Simulation summary

gaseous PH(CF3), name: hydrido(trifluoromethyl)phosphorus by ωB97M-V without VV10//ωB97X-D3(BJ) (remark: not checked against measurements) => mean electronic polarisability at zero frequency 6.31 Å³
Si₂Ge≡Ge• centre near the SiO2/relaxed Si0.5Ge0.5(001) interface, 0.9 Å into the Si0.5Ge0.5 from interface 1, total charge +1, reaction: Ge-H + H in a bond of the channel → bare Ge + H2 by DFT-r2SCAN (remark: one path at one site in one model; only H's modes are counted; the same calculation in HSE06 missed its lab check) => ZPE correction to the forward barrier (H) -0.129 eV, ΔE_ZPE‡ (forward, D) -0.091 eV, ZPVE correction to the reverse reaction barrier with H -0.090 eV, ZPE correction to the reverse activation energy (D) -0.064 eV, ZPE correction to the reaction energy (H) -0.039 eV, ΔZPE of reaction for D -0.028 eV
Cu (copper) (Fm-3m, No. 225), sodium impurity atoms dissolved by DFT-r2SCAN (remark: this method missed its lab check on differences between solutes) => Q_vac (equilibrium, from the most stable site) 1.61 eV
β-silicon nitride, complex formed by C substituting for Si and a missing N atom, defect charge -2, S = 1/2, N position (3 × Si, d_avg = 1.74 Å), ~C1 point symmetry by PBEsol on HSE06 geometries => summed spin population Σρ(C) 0.62 electrons, summed spin population Σρ(N) 0.23 electrons, summed spin population Σρ(Si) 0.15 electrons
Ir(111) (clean surface), Cl atom (in BCl2; bonded to B) of the adsorbed product of the step BCl3 → BCl2* + Cl*, surface coverage 0.98 nm⁻² by r2SCAN on r2SCAN+rVV10 geometries (remark: the product may have lower forms) => Bader atomic charge q(Cl) in the electronic ground state -0.69 e, Bader charge of Cl with the core hole (hole charge included) -0.05 e, extra electrons in the adsorbate's Bader volumes with the core hole relative to the ground state (overestimate of charge transfer) 0.69
gaseous SI, name: sulfur monoiodide by r2SCAN-D4//ωB97X-D3(BJ) (remark: not checked against measurements) => vertical ionization energy 8.90 eV, vertical first electron affinity 2.29 eV, AEA 2.40 eV, vertical detachment energy (VDE) of the anion 2.42 eV
gadolinium- and scandium-doped Pca2_1 ZrO2 with the two dopants on 3.12% and 3.12% of the cation sites respectively and 1.56% of the O sites vacant for charge compensation, σ = 0, Zr30GdScO63 SQS (one configuration), monodomain, direction 1 = longest axis, direction 3 = +P defined from the fluorite structure by DFT (LDA) (remark: not checked against measurements) => piezoelectric modulus e33 -1.63 C m⁻², piezoelectric modulus e31 -0.89 C m⁻², piezoelectric modulus e32 -1.52 C m⁻², piezoelectric modulus e15 -0.12 C m⁻², piezoelectric modulus e24 0.80 C m⁻²
gas-phase reaction Al(acac)(CH3)2 → Al(acac)(CH3) + CH3, acac: acetylacetonate by a collision-limit estimate on ωB97M-V//PBE0-D3(BJ) with Lindemann falloff (remark: not checked against measurements) => log10 of the upper limit to the rate constant in s⁻¹ at 300 °C in 100 Pa of N2 -12.0
decomposition of adsorbed cyclo[CH(SiH3)CHCHCHCH] to surface-bound cyclopentadienyl and SiH3 on the silicon-terminated (10-11) face of hexagonal MoSi2 by harmonic transition-state theory on RPBE//rev-vdW-DF2 (remark: the surface itself rearranges) => log₁₀ of the forward rate constant k_f (s⁻¹) at 200 °C -6.9, log₁₀ of the forward rate constant k_f (s⁻¹) at 300 °C -3.5, log₁₀ of the forward rate constant k_f (s⁻¹) at 400 °C -1.1, log10(k_rev/s⁻¹) at 300 °C, per site at unit coverages -4.3, reactive sticking coefficient at 300 °C (log10) -20.2
nonpolar Pbcn phase of HfO2 with 6.25% of the cations replaced by Gd, 3.12% by Ti and 1.56% of the O atoms removed for charge neutrality, fully relaxed Hf29Gd2TiO63 supercell, one special quasi-random structure by DFT-PBEsol (remark: not checked against measurements) => E − E_Pca2_1 77.5 meV per formula unit
the transition state in the aqueous oxidation of the Ge-Ge bond of GeH2(GeH3)-GeH3 (a cluster model of germanium) by HO2⁻, 3 further explicit waters, etchant at 1 mol/L, one-step oxidation; at this point: 2 Ge-O bonds form, Ge-Ge breaks, O-O breaks and H transfer by ωB97M-V/SMD//B3LYP-D4 (remark: probably too high, as this functional overestimates saddles with a long O-O bond) => WBI of the Ge–Ge bond to the leaving group 0.70, intrinsic atomic orbital partial charge on the central germanium atom 0.23 e, IAO charge q(Ge) of the leaving atom 0.40 e, Wiberg bond index of the forming Ge–O bond 0.29
second intermediate in the aqueous cleavage of the Si-O bond of Si(CH2SiH3)(OH)2-OSiH3 (a cluster model of a low-k film or a silane's monolayer) by HF, 3 further explicit waters, etchant at 1 mol/L, associative path; at this point: adduct by ωB97M-V/SMD//B3LYP-D4 => WBI(Si–O_leaving) 0.33, intrinsic atomic orbital partial charge on the central silicon atom 1.83 e, IAO charge q(O) of the leaving atom -0.85 e, Si-F Wiberg bond order (new bond) 0.52
amorphous Ga-Zn oxide (Ga:Zn = 1:5), H atom (neighbours Zn at 1.59 Å (which has 3 O), Zn at 1.72 Å (3 O); nearest O at 2.45 and 2.66 Å) at interstitial H (charge 0; as H on metal; nearest metals Zn at 1.6 Å, Zn at 1.7 Å, Zn at 2.6 Å, Zn at 2.7 Å and Ga at 3.3 Å) by HSE06 on r2SCAN geometries (remark: a learned potential made the glass; the structure isn't a minimum in HSE06; this form is never the stable one in HSE06) => ¹H Fermi contact hyperfine coupling 505 MHz, principal hyperfine parameter A_ii of ¹H (smallest in magnitude) 503 MHz, ¹H hyperfine coupling tensor principal component (intermediate in magnitude) 505 MHz, ¹H hyperfine interaction along the principal axis of strongest coupling 508 MHz
reaction HfF(OH)3(g) + e⁻ → HfF(OH)2⁻(g) + OH(g) by ωB97M-V//ωB97X-D3(BJ) (remark: not checked against measurements) => thermodynamic threshold (T = 0 K) 5.04 eV
Al(OH)2(H2O)–NHAl(OH)2(H2O) + H2O (aqueous Al–N cleavage, AlN cluster model), hydrolysis in pure water, 3 additional explicit water molecules by PBE0-D3(BJ)/SMD//B3LYP-D4 (remark: this method missed its lab check; the metal has fewer neighbors than in many solids, so may react far more easily than its film; the metal may hold too few waters; ωB97M-V's barriers on metals are below measured ones; forms with a further bridge, which can be much lower, were left out) => overall free-energy barrier ΔG‡ (25 °C, largest climb from the reactants or any earlier minimum) 57.3 kJ mol⁻¹, per-bond log10 TST rate (rate in s⁻¹) in water alone at T = 25 °C 2.8
gas-phase dissociative ionization e⁻ + Co(allyl)(CO)2 → Co(CO)2 + allyl⁺ + 2 e⁻ by B2GP-PLYP-D3(BJ)//ωB97X-D3(BJ) (remark: not checked against measurements; spin-contaminated) => thermodynamic threshold (T = 0 K) 10.88 eV
a-SiO2 with a surface OH coverage of 4.1 per nm², reaction O-H* + HfCp(NMe2)3 → O-Hf(C5H5)(NMe2)2* + HNMe2 (HfCp(NMe2)3 = (cyclopentadienyl)tris(dimethylamido)hafnium) at a full inhibitor layer of 2,2,6,6-tetramethyl-3,5-heptanedione (enol) (bound by Hthd + OH* → C11H19O2* + H2O; 1.4 per nm²), 1.45 nm² supercell by r2SCAN+rVV10 (remark: one patch of a glass that a learned potential made; the reference layer relaxed to a lower form; the slab has a lower form) => Bader charge of the reacting O atom at the transition state -1.59 e, Bader charge of the reacting H atom at the transition state 0.48 e, Bader charge of the reacting Hf atom at the transition state 2.36 e, Bader charge of the reacting N atom at the transition state -1.23 e
AlSb (F-43m), slip by 1/6[11-2] on (111), in the glide set, under 3% tensile strain along the plane's normal, counting the work against that constant stress by HSE06 on r2SCAN geometries (remark: not checked against measurements) => unstable stacking-fault energy, relaxed only along the normal 1059 mJ/m², generalised stacking fault energy at complete slip, with relaxation restricted to the normal direction 23.7 mJ/m²
Si0.5Ge0.5(100)-(2×1), with one H on each dimer atom, band of the Ge-H stretch of GeH bonded to three Si (one mode per cell) at the reacting site before the step Si-H* + MoO2Cl2 → Si-MoO2Cl* + HCl, 1.2 nm² cell by r2SCAN+rVV10 (remark: not checked against measurements; this method's intensities are noisy on Si and Ge, and weak ones by twofold or more; one random arrangement of the alloy) => I_IR per cell (E ⊥ surface) 36 km/mol
diamond cubic Si (Fd-3m), Tc on Si's site, in its lowest form at each charge by DFT-HSE06 => elastic dipole P at charge -1, Fermi level at the valence band maximum, with P_ij = P δ_ij (positive for expansion of the host) -0.2 eV
ZrO2 in the tetragonal P42/nmc structure with Al replacing 12.5% of the cations, charge-balanced by vacancies on 3.12% of the O sites, fully relaxed Zr28Al4O62 supercell, one special quasi-random structure by HSE06 on r2SCAN+rVV10 geometries (remark: not checked against measurements; the polar phase is strongly distorted; the tetragonal cell is distorted, and is tetragonal only on average) => ΔE_HOMO relative to the polar Pca2_1 phase, aligned at the anions -0.05 eV, CBM relative to the polar Pca21 phase's CBM, anion-aligned -0.03 eV
the gas-phase dissociative electron attachment e⁻ + Ru(NMe2)2 → Ru(NMe2) + NMe2⁻ by B2GP-PLYP-D3(BJ)//ωB97X-D3(BJ) (remark: not checked against measurements) => thermodynamic threshold (T = 0 K) 2.56 eV
Ni2Si (dinickel silicide) (Pnma, No. 62), O at an interstitial site, ground-state configuration, O adjacent to 2 Si and 4 Ni, for H2O reacting to give dissolved O and free H2 by r2SCAN+rVV10 on rescaled r2SCAN geometries (remark: not checked against measurements) => dissolution energy neglecting zero-point vibrations 2.47 eV, energy of dissolution (r2SCAN ZPVE included) 2.24 eV
SiI3OC(CH3)(CHC(CH3)(O))(a) fragmentation to SiI2OC(CH3)(CHC(CH3)(O))(a) + I(a) on (110)-oriented CsCl-type RuSi with Ru and Si in the terminating layer by harmonic transition-state theory on r2SCAN+rVV10//rev-vdW-DF2 (remark: the same calculation in rev-vdW-DF2 missed its lab check on barriers; a lower, chelated state may have been missed; it probably has a faster way to split) => log₁₀ of the forward rate constant k_f (s⁻¹) at 200 °C 10.9, log₁₀ of the forward rate constant k_f (s⁻¹) at 300 °C 11.1, log₁₀ of the forward rate constant k_f (s⁻¹) at 400 °C 11.4
gas-phase reaction MgI2 → MgI + I by CCSD(T)//PBE0-D3(BJ) (remark: not checked against measurements) => bond dissociation enthalpy (BDE) at 298 K 324.4 kJ mol⁻¹
gas-phase reaction MoOF4 + HOSiH2OSiH2OH → MoO(OSiH2OSiH2OH)F3 + HF, second reactant: a molecular model of a pair of neighbouring silanols; surface modeled: silica by transition-state theory with Eckart tunneling on PBE0-D3(BJ)//ωB97X-D3(BJ) (remark: not checked against measurements; a proton relay through the neighboring OH wasn't searched, and can be far lower) => log10 of the high-pressure-limit rate constant (cm³ molecule⁻¹ s⁻¹) at 100 °C -16.4, log10 of the high-pressure-limit rate constant (cm³ molecule⁻¹ s⁻¹) at 200 °C -16.3, log10 of the high-pressure-limit rate constant (cm³ molecule⁻¹ s⁻¹) at 300 °C -16.2, log10 of the high-pressure-limit rate constant (cm³ molecule⁻¹ s⁻¹) at 400 °C -16.1
gas-phase reaction HfH4 → HfH3 + H by PBE0-D3(BJ) (remark: not checked against measurements) => bond dissociation enthalpy (BDE) at 298 K 318.0 kJ mol⁻¹, entropy of reaction, ΔS_rxn (T = 298 K, P = 1 bar) 125 J/(mol K)
Si dangling bond with mixed back-bonding (two C, one N) near nitrided-SiO2-covered 4H-SiC(11-20), 0.6 Å into the 4H-SiC from interface 1, total charge 0, reaction: Si• + HCl → Si-Cl + H by RPBE (remark: one path at one site in one model; not checked against measurements) => ΔE_TS vs. DB⁰ + HCl(g) 1.72 eV, ΔE(∞), reactants and products each at infinite separation 0.81 eV
ALD surface step MoF6* + H* → MoF5* + HF* on Mo(110) with 10.7 nm⁻² of preadsorbed H, surface cell area 1.12 nm² by harmonic transition-state theory on optB88-vdW//rev-vdW-DF2 (remark: the same calculation in rev-vdW-DF2 missed its lab check on clean surfaces' barriers; a bond is so stretched that an adsorbate may be little more than its pieces; an adsorbed state may be short-lived; a ligand has nearly left the adsorbed molecule; may be too fast, as any rise to the separated fragments isn't counted) => lg(k_f/s⁻¹) at 200 °C, site-normalised, unit coverages -1.5, lg(k_f/s⁻¹) at 300 °C, site-normalised, unit coverages 1.0, lg(k_f/s⁻¹) at 400 °C, site-normalised, unit coverages 2.7
Si-O cleavage by aqueous HF/HCl in a Si(OH)2F-OSiH3 cluster representing SiO2, microsolvated by 3 additional H2O, c(preassociated etchant) = 1 mol/L, associative path by DLPNO-CCSD(T)/CBS//B3LYP-D4 plus ωB97M-V/SMD solvation (remark: this method missed its lab check; in ωB97M-V/SMD it lies below a neighboring minimum, so is no barrier from that side) => G_rel of the 3rd TS (Si-O bond-breaking step, T = 25 °C, zero at isolated reactants) 29.7 kJ mol⁻¹
reaction Ru(EtCp)2* + H* → Ru(EtCp)* + EtCpH* on Ru(10-15), EtCpH: 1-ethylcyclopentadiene by harmonic transition-state theory on rev-vdW-DF2 (remark: this method missed its lab check on barriers; the saddle is only one stage's, and another may be higher; DFT didn't follow the whole path) => lg(k_f/s⁻¹) at 200 °C, site-normalised, unit coverages -0.7, lg(k_f/s⁻¹) at 300 °C, site-normalised, unit coverages 1.5, lg(k_f/s⁻¹) at 400 °C, site-normalised, unit coverages 3.1, log10(k_rev/s⁻¹) at 300 °C, per site at unit coverages -12.8
dissociation of gas-phase NH2Cl⁺ into NH2⁺ and Cl by ωB97M-V//ωB97X-D3(BJ) (remark: not checked against measurements) => ΔE_diss(0 K) 4.20 eV